Compound & Case & Functional & Remark & Result \\
\hline
gaseous Ru(CO)4(SMe2)⁻ & doublet, in loosely held pieces, anion of: tetracarbonyl(dimethyl sulfide)ruthenium & ωB97X-D3(BJ) & - & zero-point energy 2.949 eV \\
gaseous Ga(NCO)3⁻ & doublet, anion of: tris(isocyanato)gallium & ωB97X-D3(BJ) & - & zero-point energy 1.068 eV \\
gaseous Zr(OH) & name: hydroxozirconium & ωB97X-D3(BJ) & - & zero-point energy 0.329 eV \\
gaseous Ru(EtCp)(CO) & name: carbonyl(ethylcyclopentadienyl)ruthenium & ωB97X-D3(BJ) & - & zero-point energy 4.072 eV \\
gaseous GeH3(NH2) & name: aminogermane & ωB97X-D3(BJ) & - & zero-point energy 1.342 eV; harmonic frequency of the softest vibrational mode 171 cm⁻¹; highest harmonic vibrational frequency 3660 cm⁻¹ \\
gaseous AlMeBr2⁺ & doublet, cation of: dibromo(methyl)aluminium & ωB97X-D3(BJ) & - & zero-point energy 1.039 eV; harmonic frequency of the softest vibrational mode 28 cm⁻¹; highest harmonic vibrational frequency 3163 cm⁻¹ \\
gaseous AsMe2Ph⁺ & doublet, cation of: dimethyl(phenyl)arsine & ωB97X-D3(BJ) & - & zero-point energy 4.535 eV \\
gaseous Br2 & name: bromine & ωB97X-D3(BJ) & - & zero-point energy 0.022 eV; harmonic frequency ω$_e$ 348 cm⁻¹ \\
gaseous BMe & name: methylboron & ωB97X-D3(BJ) & - & zero-point energy 0.958 eV; harmonic frequency of the softest vibrational mode 557 cm⁻¹; highest harmonic vibrational frequency 3113 cm⁻¹ \\
gaseous SnCl3(OSiMe3)⁺ & doublet, cation of: trichloro(trimethylsiloxo)tin & ωB97X-D3(BJ) & - & zero-point energy 3.192 eV \\
gaseous AlH2(OH)⁻ & doublet, anion of: dihydrido(hydroxo)aluminium & ωB97X-D3(BJ) & the ion is at best metastable & zero-point energy 0.669 eV; harmonic frequency of the softest vibrational mode 198 cm⁻¹; highest harmonic vibrational frequency 3934 cm⁻¹ \\
gaseous BiCl2 & name: bismuth dichloride & ωB97X-D3(BJ) & - & zero-point energy 0.051 eV \\
gaseous TiOCl2⁻ & doublet, anion of: dichlorooxotitanium & ωB97X-D3(BJ) & - & zero-point energy 0.133 eV \\
gaseous GeMe2(vinyl)⁺ & singlet, cation of: dimethyl(vinyl)germanium & ωB97X-D3(BJ) & - & zero-point energy 3.158 eV \\
gaseous Sn(NMe2)4⁺ & doublet, cation of: tetrakis(dimethylamido)tin (TDMASn) & ωB97X-D3(BJ) & - & zero-point energy 8.934 eV \\
gaseous AlCl2(NMe2)⁺ & doublet, cation of: dichloro(dimethylamido)aluminium & ωB97X-D3(BJ) & - & zero-point energy 2.306 eV \\
gaseous ZnH(tBu)⁺ & doublet, cation of: (tert-butyl)hydridozinc & ωB97X-D3(BJ) & - & zero-point energy 3.397 eV \\
gaseous Zr(MeCp) & name: (methylcyclopentadienyl)zirconium & ωB97X-D3(BJ) & a ground state's spin is unsure & zero-point energy 3.031 eV \\
gaseous MgI(NH2)⁺ & doublet, cation of: amidoiodomagnesium & ωB97X-D3(BJ) & - & zero-point energy 0.664 eV; harmonic frequency of the softest vibrational mode 57 cm⁻¹; highest harmonic vibrational frequency 3517 cm⁻¹ \\
gaseous HfCl4(CO) & name: carbonyltetrachlorohafnium & ωB97X-D3(BJ) & - & zero-point energy 0.328 eV; harmonic frequency of the softest vibrational mode 52 cm⁻¹; highest harmonic vibrational frequency 2300 cm⁻¹ \\
gaseous SiMe3(NiPr2)⁺ & doublet, cation of: (diisopropylamino)trimethylsilane & ωB97X-D3(BJ) & - & zero-point energy 8.416 eV \\
gaseous BiO⁺ & singlet, cation of: bismuth monoxide & ωB97X-D3(BJ) & - & zero-point energy 0.058 eV; harmonic frequency ω$_e$ 942 cm⁻¹ \\
gaseous n-C5H12 & name: pentane & ωB97X-D3(BJ) & - & zero-point energy 4.398 eV \\
gaseous C4H2⁻ & doublet, anion of: butadiyne & ωB97X-D3(BJ) & the ion is at best metastable & zero-point energy 0.911 eV; harmonic frequency of the softest vibrational mode 248 cm⁻¹; highest harmonic vibrational frequency 3157 cm⁻¹ \\
gaseous SnS2 & name: tin disulfide & ωB97X-D3(BJ) & - & zero-point energy 0.079 eV \\
gaseous SiCl2(NiPr2) & name: dichloro(diisopropylamido)silicon & ωB97X-D3(BJ) & - & zero-point energy 5.470 eV \\
gaseous GeS2⁻ & doublet, anion of: germanium disulfide & ωB97X-D3(BJ) & - & zero-point energy 0.070 eV \\
gaseous In(allyl)Me⁺ & singlet, cation of: (allyl)(methyl)indium & ωB97X-D3(BJ) & - & zero-point energy 2.895 eV \\
gaseous SnFBr3⁺ & doublet, cation of: tribromofluorotin & ωB97X-D3(BJ) & - & zero-point energy 0.124 eV; harmonic frequency of the softest vibrational mode 55 cm⁻¹; highest harmonic vibrational frequency 702 cm⁻¹ \\
gaseous PO(OH) & name: hydroxooxophosphorus & ωB97X-D3(BJ) & - & zero-point energy 0.491 eV \\
gaseous FeMe2⁺ & quartet, cation of: dimethyliron & ωB97X-D3(BJ) & - & zero-point energy 1.922 eV \\
gaseous GeCl3(OSiH3)⁺ & doublet, cation of: trichloro(siloxy)germane & ωB97X-D3(BJ) & the ion is at best metastable & zero-point energy 0.889 eV \\